We ran OFR2 on Ta6C3N (R3, rhombohedral) and found that its density of states within about 0.4 eV of the Fermi level is 0.390 states/eV per atom.
When the (100) surface of HfTiZnGa (I-4m2) (8.2 Å film) is calculated with PET-OMAD-S (machine-learned potential), the surface energy is 1.73 J/m2.
When Se on the Bi site (SeBi) in K4Na2AsBi (P-6m2, hexagonal) (1-in-4 replacement) is calculated with BLYP (remark: doubtful), the net spin moment of the cell is 0.091 μB and the largest spin moment on one atom is 0.003 μB.
We ran r²SCAN+D3(BJ) on the neutral S self-interstitial (S_i) in TaSn4S7Se3 (P3m1, trigonal) (45-atom supercell, referenced to the pure elements) and found that its formation energy is 1.50 eV.